First-principles data

- hydroxylated m-ZrO2(-111), OH_br density = 4.5 nm⁻² (br = bridging), reaction O-H* + SiH(NMe2)3 → O-SiH(NMe2)2* + HNMe2 (first ligand exchange), 1.33 nm² slab cell: r²SCAN+rVV10 length of the new Si-O bond in the product 1.65 Å
- cubic diindium trioxide, In-site Au (Au_{In}), In site with S6 symmetry, charge state +2, free-carrier scattering neglected, defect concentration 1 × 10²⁰ cm⁻³: HSE06 (partly with r²SCAN force constants) + T-matrix and Boltzmann transport (remark: the same calculation in r2SCAN missed its lab check on dopants that give free carriers; the defect's scattering is probably a little low) lattice thermal conductivity at 200 K 18.9 W/(m K), lattice thermal conductivity at 400 K 8.68 W/(m K), lattice thermal conductivity at 600 K 5.94 W/(m K)